First-principles data

CHOH adsorbate on Ru(0001) precovered with ethylcyclopentadienyl at an areal density of 1.3 nm⁻², 1.59 nm² surface supercell / r2SCAN+rVV10//rev-vdW-DF2 (remark: the same calculation in rev-vdW-DF2 missed its lab check on clean surfaces; an adsorbed state may be short-lived; the clean surface's cell may differ in width) / ΔE_ads relative to the clean surface (positive = weaker adsorption) 0.15 eV